Simulation summary

rev-vdW-DF2//r2SCAN+rVV10 gives the etch step (*N)2(*NH)Si(OH) + HF(g) + NH3(g) → (*N)(*NH)SiF(OH) + *NH + NH3(g) (HF breaking the Si-N back bond (to *N), with NH3 as the proton's relay) on β-Si3N4(0001) with 6.0 OH and 6.0 NH per nm² (1.50 nm² cell) (remark: not checked against measurements; the surface is metastable, as it has a lower form) a reaction energy ΔE_r (free reactants → free products) of 0.07 eV, an E(separated products) − E(separated reactants) at the best site found of -0.20 eV and a reaction energy from separated reactants to adsorbed products of -0.30 eV.

r2SCAN+rVV10//rev-vdW-DF2 predicts that HCHO* dissociating to CH₂* + O* on Al/Cu-terminated η2-CuAl(001) (b < c < a) (remark: not checked against measurements) has a reaction energy at infinite separation of the adsorbed species of -0.66 eV.

rev-vdW-DF2//r2SCAN+rVV10 predicts that the ligand transfer Cl* + Zn(C2H5)2 → C2H5* + ZnCl(C2H5), which hands C2H5 to a top Hf atom (originally bonded to 4 O and 3 Cl) on chlorinated monoclinic HfO2(-111), with 9.2 Cl per nm² (1.31 nm² cell) (remark: not checked against measurements; a far lower form of the product probably exists; includes the strain of a crowded layer; the product has a lower form) has a reaction energy ΔE = E(separated products) − E(separated reactants) of 0.82 eV.

RPBE//rev-vdW-DF2 gives NH₃* dissociation to NH₂* + H* on NH/Ir(211) with 9.1 NH species/nm² (1.09 nm² cell) (remark: not checked against measurements; the layer rearranges into a higher form than its reference, and a lower one may exist) a reaction energy at infinite separation of the adsorbed species of 0.65 eV.

HSE06-D3(BJ)//r2SCAN+rVV10 with a ωB97M-V cluster correction gives the etch step (*Si)3SiH + Br(g) → (*Si)3Si• + HBr(g) (Br• taking H) on H-terminated Si(111) (one H per surface Si atom) (1.15 nm² cell) (remark: not checked against measurements; the product is barely a minimum; without the halogen atom's spin-orbit coupling) a reaction energy from separated reactants to adsorbed products of -0.46 eV.

rev-vdW-DF2//r2SCAN+rVV10 gives the reaction SbH2* → SbH* + H* (decomposition of an adsorbed fragment; the group's H moves to a surface Ge atom that is bonded to its site, and its Sb atom bonds to a surface Ge atom that is bonded to its site) at neighbouring atoms of two dimers in one row (Ge-SbH2 and Ge-H) on otherwise clean Ge(001)-(2×1) surface (2.56 nm² cell) (remark: not checked against measurements) a best-site reaction energy to the product, among the sites sampled of -0.11 eV.

rev-vdW-DF2 predicts that the CH₃CHCH₂* → CH₃CCH₂* + H* step on the (101) face of Al/Cu-terminated θ-CuAl₂ (remark: not checked against measurements) has a reaction energy at infinite separation of the adsorbed species of -0.13 eV.

r2SCAN+rVV10//rev-vdW-DF2 gives CH₂N(CH₂)CH₂CH₂N* dissociation to CH₂N(CH)CH₂CH₂N* + H* on the CoSi₂(110) surface exposing both Co and Si (remark: not checked against measurements) a reaction energy at infinite separation of the adsorbed species of 0.00 eV.

r2SCAN+rVV10 predicts that the etch step *RuCl + *Cl → RuCl2(g) (the Ru is an adatom, and takes Cl from the terrace) on Ru(101̄0) with its terrace covered by 1.1 Cl per nm² (0.92 nm² cell) (remark: not checked against measurements; r2SCAN+rVV10's magnetism here may be an artefact) has a ΔE_rxn before desorption of the products of 0.29 eV and an energy of reaction forming the adsorbed product, lowest-energy structure found of -0.05 eV.

r2SCAN+rVV10 predicts that the etch step (*Ge)2(*SiCl)GeCl → the surface without it + GeCl2(g) (GeCl2 leaving, with its neighbour's Cl) on Si₀.₅Ge₀.₅(100)-(2×1) with one Cl per dimer atom (at a site where one Ge atom starts bonded to Cl at 2.16, Ge at 2.44, Ge at 2.45, Si at 2.47 Å, 1.22 nm² cell) (remark: this method missed its lab check on desorption; for the first to leave a perfect terrace; one random arrangement of the alloy) has a ΔE_rxn (to separated products) of 4.74 eV.

r2SCAN on r2SCAN+rVV10 geometries gives the reaction Hf-O + H2 → Hf-H + H-O of one molecule with one Hf-O bond in Hf₂Si₂O₅N₂ with an amorphous structure (at one 1.96 Å bond picked for a low transition state, with the attacked Hf bonded to 4 O and 2 N, and the leaving O to 1 Si and 1 Hf at an angle of 131° to the bond) (remark: the same calculation in r2SCAN+rVV10 missed its lab check on reaction energies; a learned potential made the glass; other bonds change too; the search is unsure in glasses with a metal; the attacked bond doesn't fully break) a Δ_rE relative to the infinitely separated molecule and glass, negative if exoergic of 0.95 eV.

optB88-vdW//rev-vdW-DF2 gives AlBr₂I* → AlBr₂* + I* on the Al-terminated D0₂₃ ZrAl₃(110) surface (remark: this method puts whole depositions too far uphill) a reaction energy at infinite separation of the adsorbed species of -0.15 eV.

RPBE//rev-vdW-DF2 gives the reaction Al(CH3CH(CH2)CH3)* → Al* + CH3CH(CH2)CH3* on Al-terminated NiAl(100) (remark: this method puts whole depositions too far uphill) a reaction energy at infinite separation of the adsorbed species of 0.06 eV.

r2SCAN+rVV10//rev-vdW-DF2 predicts that the reaction Ta(CH3)2(NH)Cl2* → Ta(CH3)(NH)Cl2* + CH3* on N-terminated ε-TaN(10-11) (remark: this method puts whole depositions too far uphill) has a reaction energy at infinite separation of the adsorbed species of -1.21 eV.

rev-vdW-DF2 predicts that Ti(N(CH₃)₂)4* → Ti(N(CH₃)₂)3* + N(CH₃)₂* on the Si/Ti-terminated Ti₅Si₃(0001) surface (remark: this method puts whole depositions too far uphill; the program warned about an electronic state) has a reaction energy at infinite separation of the adsorbed species of -1.27 eV.

r2SCAN on r2SCAN+rVV10 geometries gives the reaction Si-Si + H2 → Si-H + H-Si of one molecule with one Si-Si bond in amorphous SiOₓ with x = 1.5 (modelled as Si44O66) (at one 2.36 Å bond picked for a low transition state, with the attacked Si bonded to 2 O and 2 Si, and the leaving Si to 2 O and 2 Si at angles of 97°, 115° and 117° to the bond) (remark: the same calculation in r2SCAN+rVV10 missed its lab check on reaction energies; the glass is a bond-switching model) a Δ_rE relative to the infinitely separated molecule and glass, negative if exoergic of 0.64 eV.